Simulation summary

According to DFT-HSE06, In1 Nb2 Ti2 in No. 12 has a D(E) averaged from about 0.2 eV below to about 0.2 eV above EF of 0.785 states/eV per atom.